| Crystal | Symmetry | Case | Functional | Energy relative to the unstrained cell [meV/atom] | Mean in-plane stress, positive in tension [GPa] |
|---|---|---|---|---|---|
| monoclinic ordered Ta0.5Nb0.5As0.25P0.75 | No. 8 | -2.4% biaxial strain parallel to (010) | PET-MAD-S 1.6 (machine-learned potential) | 18.30 | -7.832 |